First-principles data

crystal	case	method	remark	base-10 logarithm of the per-site net rate in s⁻¹ at 250 °C, assuming no competing reactions	base-10 logarithm of the per-site net rate in s⁻¹ at 400 °C, assuming no competing reactions	base-10 logarithm of the per-site net rate in s⁻¹ at 550 °C, assuming no competing reactions
bare tungsten(110)	reaction [CH3S]* + MoCl5 → Cl* + [CH3S]MoCl4 at a full inhibitor layer of methanethiol (bound by MeSH → CH3S* + ½ H2; 8.1 per nm²), less one molecule per cell,, 1.48 nm² surface unit cell, gas-phase pressure of 10 Pa	transition-state theory on rev-vdW-DF2//r2SCAN+rVV10	not checked against measurements; each molecule is taken to wait as the bound ion; from a constrained structure, not a true saddle; the adsorbed precursor is ionized, so this holds only at about one per cell; the products lie above the transition state; the reference layer relaxed to a lower form; with estimated vibrations	-3.3	-0.1	0.8